Calculated properties

We ran HSEsol on Sn2Pd (Fm-3m, #225) and found that its DOS near EF (about ±0.2 eV) is 0.289 states/eV per atom and its Fermi-surface average of vF is 12.15 10⁵ m/s.
When Li3Zn (I4/mmm) is calculated with DFT-LDA, the DOS near EF (about ±0.2 eV) is 0.378 states/eV per atom and the Fermi-surface average of vF is 8.340 10⁵ m/s.
When Ga2Zn2ScSr (P-3m1, #164) is calculated with TM (remark: doubtful: it includes the strain energy of another functional's geometry), the heat of formation is -0.48 eV per atom.
We ran r²SCAN on SnHgCs2S4 (C2, #5) and found that its calculated band gap is 2.27 eV.
When ε-indium monoselenide (under uniaxial strain of -1% in the [0001] direction) is calculated with HSE06+D3, the volume per atom is 29.8 Å³ per atom.
When AlB3N3As (R3m, #160) is calculated with GGA-PBEsol, the volume per atom is 8.8 Å³ per atom.
We ran DFT-LDA on PtNb (P4/mmm, #123) (remark: without LO-TO splitting) and found that its maximum zone-center phonon frequency (no LO-TO splitting) is 197 cm⁻¹.
We ran PET-MAD-S 1.6 (machine-learned potential) on Sc4SbTe4 (C2/m, #12) (under uniaxial strain of -2% in the [001] direction) and found that its volume per atom is 27.8 Å³ per atom.
We ran optPBE-vdW on WNb (Fd-3m, #227) and found that its DOS near EF (about ±0.2 eV) is 0.656 states/eV per atom and its Fermi-surface average of vF is 7.314 10⁵ m/s.
We ran r²SCAN on CdCaSi (P4/nmm, #129) (keeping the CaMgSi lattice) and found that its DOS near EF (about ±0.2 eV) is 0.177 states/eV per atom, its Drude plasma energy ħω_p averaged over directions is 1.714 eV, its Drude plasma frequency for light polarized in the basal plane is 1.934 eV, its bare c-axis plasma frequency ωp,c is 1.154 eV, its direction-averaged ρλ is 67.87 10⁻¹⁶ Ω m² and its resistivity–mean free path product in the basal plane is 57.91 10⁻¹⁶ Ω m².
We ran r2SCAN-L on RhCuAl (P-3m1) and found that its DOS near EF (about ±0.2 eV) is 0.497 states/eV per atom.
When HfSiO4 (I41/amd) (+3% biaxial strain in the (001) plane, other dimensions held) is calculated with MACE-MPA-0+D3(BJ) (machine-learned potential), the ΔE vs. the undeformed cell is 26.35 meV/atom and the mean in-plane stress (negative in compression) is 11.56 GPa.
When ordered MoS0.5Te1.5 (P-3m1, #164) (-2% biaxial strain parallel to (0001)) is calculated with r2SCAN+rVV10, the out-of-plane strain ε⊥ for the (0001) orientation is 1.028 %.
When Ba3NAs (P63/mmc, #194) is calculated with r2SCAN+SOC, the volume per atom is 30.5 Å³ per atom.
We ran HSE on WV3 (Fm-3m, #225) and found that its softest optical mode frequency at q = 0 (negative if unstable) is 200.4 cm⁻¹.
We ran PET-OMat-S (machine-learned potential) on Li9NSe3 (Pm-3m, #221) (keeping the Li9NS3 lattice) and found that its softest optical mode frequency at q = 0 (negative if unstable) is 137.2 cm⁻¹.
When Ag5MgSr (I-4m2, #119) (+1.5% uniaxial deformation along [001], cell otherwise fixed) is calculated with HSE, the calculated band gap is 0.00 eV.
We ran PET-MAD-S 1.6 (machine-learned potential) on Rb2CdF6 (Fm-3m) and found that its volume per atom is 17.9 Å³ per atom.
We ran GGA-PBEsol on BaSrMgAs2 (Cmc21) (at 1.5 GPa) (remark: doubtful) and found that its ε(0) is 16.4.
We ran HSE on InGa2N2As (P3m1) (at 10 GPa) and found that its calculated band gap is 0.00 eV.
We ran r²SCAN on Mg5CaP4 (P-3m1, #164) (+2.4% biaxial strain parallel to (0001)) and found that its softest optical mode frequency at q = 0 (negative if unstable) is 85.74 cm⁻¹, its mean clamped-ion dielectric constant is 7.494, its long-wavelength index of refraction (isotropic average) is 2.737 and its birefringence (ne − no) is 0.055.
When AlGaIn2Sb4 (P3m1, #156) is calculated with GGA-PBEsol, the elastic modulus C33 is 98.32 GPa, the elastic modulus C44 is 19.51 GPa, the isotropic Poisson ratio (VRH) is 0.283, the empirical Vickers hardness estimate is 3.592 GPa, the longitudinal wave velocity of the polycrystalline aggregate is 3.841 km s⁻¹ and the transverse acoustic velocity vT in polycrystalline form is 2.113 km s⁻¹.
When HgNiYGe2 (I-4m2, #119) (keeping the YNiHgSi2 lattice) is calculated with SevenNet-l3i5 (machine-learned potential), the softest optical mode frequency at q = 0 (negative if unstable) is -40.51 cm⁻¹.
When LiNaTeO4 (I-4, #82) (under uniaxial strain of +1.6% in the [110] direction) is calculated with HSE, the theoretical density is 3.170 g cm⁻³, the nearest-neighbor distance averaged over all atoms is 1.915 Å, the shortest Te–neighbor distance in the first coordination shell is 1.811 Å, the first-shell Te bond distance (max.) is 1.811 Å and the average transverse strain is -0.677 %.
When sodium hydrosulfide (P21/m, #11) is calculated with HSE, the calculated smallest direct gap is 4.344 eV.
When gallium arsenide (P42/mnm, #136) (+1.2% biaxial strain parallel to (001)) is calculated with GW (G₀W₀@HSE06), the calculated smallest direct gap is 1.593 eV. In experiments on unstrained GaAs (F-43m), the band gap is 1.43 eV (bulk).
We ran MACE-MPA-0 (machine-learned potential) on Ga3B4P7 (I-4m2, #119) (under an applied pressure of 1.5 GPa) (remark: without LO-TO splitting) and found that its maximum zone-center phonon frequency (no LO-TO splitting) is 518 cm⁻¹.
We ran MS0 on Hf2InC MAX phase (P63/mmc) (at 4 GPa) and found that its DOS near EF (about ±0.2 eV) is 0.229 states/eV per atom.
We ran GAM on V2W3 (R-3m) and found that its DOS near EF (about ±0.2 eV) is 0.722 states/eV per atom.
We ran HSE on CsY2TlS4 (P-6m2) (on the lattice of CsY2TlSe4) (remark: without LO-TO splitting) and found that its maximum zone-center phonon frequency (no LO-TO splitting) is 283 cm⁻¹.
We ran r²SCAN on AuNbTa (P4/nmm, #129) (keeping the TaNbPd lattice) and found that its electron-phonon resistivity at 300 K is 19.6 μΩ cm.
When CuWTi (P4/nmm, #129) is calculated with EAM (force field), the Voigt–Reuss–Hill shear modulus is 72.08 GPa, the modulus of elasticity (Hill average) is 185.7 GPa, the elastic modulus C11 is 225.0 GPa, the elastic modulus C12 is 111.9 GPa, the elastic modulus C13 is 114.5 GPa and the elastic modulus C33 is 187.1 GPa.